| formula | space group | system | functional | result |
|---|---|---|---|---|
| Hg2Pb3SeTe4 | #166 | - | DFT (r2SCAN) | formation energy -0.32 eV per atom |
| TiRu2RhAl2 | Cmmm | -1.2% uniaxial strain along [010] | hybrid DFT (HSE06) | cell volume per atom 13.4 Å^3/atom |